amorphous Si3N4 slab bearing 4.3 NH2 and 4.3 NH per square nanometer of surface, etch step (*N)2(*NH)SiF + HF(g) + NH3(g) → (*N)(*NH)SiF2 + *NH + NH3(g) (HF breaking the Si-N back bond (to *N), with NH3 as the proton's relay), at the Si atom initially bonded to one F (1.61 Å) and three N (1.70, 1.78, 1.82 Å), 1.78 Å bond cleaved, 1.16 nm² surface cell
functional: r2SCAN+rVV10
remark: its edge-sharing tetrahedra may be unusually reactive; one patch of a glass that a learned potential made; one site of one small amorphous model; other bonds change too; the surface is metastable, as it has a lower form
zero-point correction to the reaction energy (from the separated reactants to the separated products): 0.15 eV

clean (110) surface of molybdenum, band of the umbrella of CH3 bonded to N (2 modes per cell) at the reacting site before the step NMe2* + H* → HNMe2 (earlier: HNMe2 dissociates at a bond to H), A_cell = 1.1 nm²
functional: rev-vdW-DF2
remark: such values missed their lab check in r2SCAN+rVV10
harmonic wavenumber (intensity-weighted mean): 1404 cm-1

*Al(CH3)2Cl decomposition to *Al(CH3)Cl + *CH3 over the Al-terminated (110) facet of Al3Ta already covered by 15.1 F adatoms per nm², lateral cell area: 1.4 nm²
functional: optB88-vdW//rev-vdW-DF2
remark: the same calculation in rev-vdW-DF2 missed its lab check on clean surfaces' barriers; the layer has a lower arrangement that the search missed; the saddle has no imaginary mode on a rigid slab; the surface itself rearranges; counts from the reactant's rearranged layer; the search may have missed a lower arrangement of the layer; may include a further rebuilding of the surface; any barrier to entering the layer is left out
energy of the transition state relative to the gas-phase reactant: -0.01 eV

orthorhombic Hf0.5Zr0.5O2(100) on amorphous SiO2, O vacancy (charge 0; 4.5 Å into the orthorhombic Hf0.5Zr0.5O2 from the interface; nearest its centre are Hf at 2.1 Å, Zr at 2.1 Å and Hf at 2.3 Å) in a stack
functional: PBEsol on HSE06 geometries
remark: atoms' shifts narrowly missed their lab check; one small model of the interface; the alloy is an ordered stand-in
initial-state O 1s binding-energy shift caused by the defect (one atom 3.5 Å from the defect's centre): 0.02 eV

non-crystalline In-Zn oxide of metal composition In:Zn = 1:3, O atom (bonded to 1 In and 3 Zn; 2.93 Å from the defect) at an O vacancy (charge +2; the missing O was bonded to 1 In and 3 Zn; nearest metals Zn at 2.1 Å, Zn at 2.1 Å, In at 2.5 Å, Zn at 2.8 Å and In at 3.3 Å)
functional: LAK on r2SCAN geometries
remark: such values missed their lab check; a learned potential made the glass
quadrupole coupling C_Q of ¹⁷O: -2.63 MHz

sapphire (aluminium oxide), Re substitutional on Al, charge -1, spin 1/2, about C1 symmetry, nucleus: O with 3 Al at 1.79 to 1.94 Å and 1 Re at 2.08 Å, 2.08 Å from the atom with the most spin
functional: PBEsol on HSE06 geometries
isotropic ¹⁷O hyperfine coupling a: 2.96 MHz
axial ¹⁷O hyperfine coupling b (A∥ = a + 2b): -6.03 MHz
quadrupole coupling eQVzz/h of ¹⁷O: 2.36 MHz
net spin on the atom (in its Voronoi cell): 0.056 electrons

S in place of one Ti atom 3.8 Å below the Si/Ti-terminated Ti5Si3(0001) surface
functional: RPBE on rescaled rev-vdW-DF2 geometries
remark: the same calculation in rev-vdW-DF2 missed its lab check on pure metals
substitution energy (S taken from gaseous H2S minus H2, Ti returned to solid Ti): 2.91 eV

transfer of one hydrogen atom from Si3H8* to the surface, leaving SiH3SiH2SiH2*, on Cl-modified NiSi(111) (Ni/Si-terminated, 6.9 preadsorbed Cl/nm²), lateral cell area: 1.16 nm²
functional: harmonic transition-state theory on optB88-vdW//rev-vdW-DF2
remark: the same calculation in rev-vdW-DF2 missed its lab check on clean surfaces' barriers; the layer rearranges into a higher form than its reference, and a lower one may exist
log10 of the backward rate constant in s⁻¹ (300 °C, per site at unit coverages): 8.8